Simulation summary

crystal  symmetry  case  method  remark  result
monoclinic C₄H₁₁GaN₂S₂  P2₁/c  -  r2SCAN+rVV10  -  average on-site harmonic force constant for nitrogen 780 N/m; average on-site harmonic force constant for hydrogen 229 N/m; average on-site harmonic force constant for gallium 194 N/m; average on-site harmonic force constant for carbon 829 N/m; average on-site harmonic force constant for sulfur 125 N/m
triclinic Ca₃V₂Si₃O₁₂  P1̄  -  r2SCAN+U  -  average on-site harmonic force constant for calcium 147 N/m; average on-site harmonic force constant for vanadium 333 N/m; average on-site harmonic force constant for silicon 673 N/m; average on-site harmonic force constant for oxygen 277 N/m
orthorhombic K(NH₃)₂NH₂  C222₁  holes in the valence band  r2SCAN + spin-orbit coupling  The holes are so heavy that they may hop rather than move in bands, which the calculation assumes  thermoelectric power at 900 K and a carrier density of 1e+18 cm⁻³ 834 uV/K; thermoelectric power at 900 K and a carrier density of 1e+19 cm⁻³ 635 uV/K; thermoelectric power at 900 K and a carrier density of 1e+20 cm⁻³ 436 uV/K; thermoelectric power at 900 K and a carrier density of 1e+21 cm⁻³ 237 uV/K
tetragonal GdYV₂O₈  I4̄m2  -  r2SCAN  without LO-TO splitting  maximum zone-center phonon frequency (no LO-TO splitting) 910 cm^-1
monoclinic Ba₃Ho₂Cu₂PtO₁₀  C2/m  -  r2SCAN  4f levels left out  distance to the convex hull 0.0 meV per atom; mass density 7.92 g/cm³; net magnetisation without the 4f contribution 0.00 μB per formula unit; formation enthalpy with spin-orbit coupling -2.431 eV/atom
Bi4SnSe7  P-3m1  -  r2SCAN+rVV10  -  F_vib(50 K) 17 meV per atom; F_vib(100 K) 10 meV per atom; F_vib(200 K) -21 meV per atom; F_vib(298 K) -63 meV per atom; F_vib(600 K) -236 meV per atom; F_vib(1000 K) -525 meV per atom
Y4Al4O11  P1  electrons  r2SCAN + spin-orbit coupling  -  thermoelectric power at room temperature and a carrier density of 1e+18 cm⁻³ -610 uV/K; thermoelectric power at room temperature and a carrier density of 1e+19 cm⁻³ -412 uV/K; thermoelectric power at room temperature and a carrier density of 1e+20 cm⁻³ -219 uV/K; thermoelectric power at room temperature and a carrier density of 1e+21 cm⁻³ -71 uV/K
orthorhombic Ca₃Ga₂As₄  Pnnm  -  HSE06 + spin-orbit coupling  -  intrinsic thermopower at 600 K -218 uV/K; intrinsic thermopower at 900 K -179 uV/K
hexagonal WMoS₄  P6̄m2  at 600 K  r2SCAN+rVV10  -  50% thermal conductivity accumulation frequency 110 cm^-1; 90% thermal conductivity accumulation frequency 156 cm^-1
orthorhombic strontium bismuth tantalate (SrBi₂Ta₂O₉)  Cmc2₁  -  r2SCAN+rVV10 and r2SCAN  -  elastic modulus c11 104 GPa; elastic modulus c12 1.2 GPa; elastic modulus c13 11.8 GPa; elastic modulus c22 177 GPa; elastic modulus c23 73.4 GPa; elastic modulus c33 173 GPa
cubic Al₄Sb₃As  P4̄3m  at 300 K  r2SCAN+rVV10  -  3rd-order/2nd-order force ratio in percent for thermal displacements with classical statistics 16; percentage contribution of four-phonon processes to the scattering of heat-carrying phonons 18; Wigner coherence term as a percentage of total κ_L 0.00
LiH2AsO4  Pna21  electrons  HSE06 + spin-orbit coupling  -  thermoelectric power at 600 K and a carrier density of 1e+18 cm⁻³ -511 uV/K; thermoelectric power at 600 K and a carrier density of 1e+19 cm⁻³ -315 uV/K; thermoelectric power at 600 K and a carrier density of 1e+20 cm⁻³ -137 uV/K
tetragonal MnInAlTe₄  I4̄  -  r2SCAN+rVV10  -  highest lattice vibrational frequency 327 cm^-1; maximum ω_LO(Γ) 324 cm^-1; first moment of the normalized phonon density of states 136 cm^-1; Debye temp. (from avg. phonon frequency) 260 K; largest gap in the vibrational density of states (VDOS) 58 cm^-1; zero-point energy (ZPE) 25.2 meV per atom
triclinic sodium orthosilicate (Na₄SiO₄)  P1̄  -  r2SCAN  -  average on-site harmonic force constant for sodium 68 N/m; average on-site harmonic force constant for silicon 711 N/m; average on-site harmonic force constant for oxygen 246 N/m
monoclinic CsLuW₂O₈  P2/c  electrons in the conduction band  HSE06 + spin-orbit coupling  The electrons are so heavy that they may hop rather than move in bands, which the calculation assumes  max. power factor/τ (T = 300 K) 7.9 ×10¹⁰ W/(m K² s); max. power factor/τ (T = 600 K) 11 ×10¹⁰ W/(m K² s); max. power factor/τ (T = 900 K) 10 ×10¹⁰ W/(m K² s)
LaGaOS2  Pca21  -  r2SCAN  -  specific heat c_v at 298 K 0.381 J/(g K)
perovskite terbium scandate  -  -  r2SCAN  -  wavenumber ν̃ of the most intense IR line 345 cm^-1; integrated molar absorption coefficient of the strongest IR band 678 km/mol; infrared intensity sum 5143 km/mol; highest polar longitudinal optical phonon frequency 693 cm^-1
Ag2HgI4  P-42m  -  r2SCAN+rVV10 and r2SCAN  -  wavenumber ν̃ of the most intense IR line 105 cm^-1; integrated molar absorption coefficient of the strongest IR band 148 km/mol; infrared intensity sum 351 km/mol; highest polar longitudinal optical phonon frequency 129 cm^-1
monoclinic zirconium trisulfide (ZrS₃)  P2₁/m  at 300 K  r2SCAN+rVV10  -  3rd-order/2nd-order force ratio in percent for thermal displacements with classical statistics 16; percentage contribution of four-phonon processes to the scattering of heat-carrying phonons 9; Wigner coherence term as a percentage of total κ_L 1
cubic Fr₂LiCeBr₆  Fm3̄m  -  r2SCAN+U  -  average on-site harmonic force constant for francium 16 N/m; average on-site harmonic force constant for lithium 14 N/m; average on-site harmonic force constant for cerium 136 N/m; average on-site harmonic force constant for bromine 40 N/m
Bi2MnF12  P1  -  r2SCAN+U  without LO-TO splitting  maximum zone-center phonon frequency (no LO-TO splitting) 691 cm^-1
V4O7F5  P1  -  r2SCAN+U and HSE06  signs depend on the cell's orientation  e31 component of the piezoelectric stress tensor -0.59 C/m²; e32 component of the piezoelectric stress tensor -0.52 C/m²; e33 component of the piezoelectric stress tensor -0.76 C/m²; e34 component of the piezoelectric stress tensor -0.19 C/m²; e35 component of the piezoelectric stress tensor 0.48 C/m²; e36 component of the piezoelectric stress tensor 0.01 C/m²
CaAu2GeSe4  I222  electrons  r2SCAN + spin-orbit coupling  -  thermoelectric power at room temperature and a carrier density of 1e+18 cm⁻³ -449 uV/K; thermoelectric power at room temperature and a carrier density of 1e+19 cm⁻³ -255 uV/K; thermoelectric power at room temperature and a carrier density of 1e+20 cm⁻³ -94 uV/K; thermoelectric power at room temperature and a carrier density of 1e+21 cm⁻³ -32 uV/K
hexagonal In₃Cr₂Cl₉  P6₃/mmc  -  r2SCAN+U+rVV10  -  mean atomic volume 24.8 Å3/atom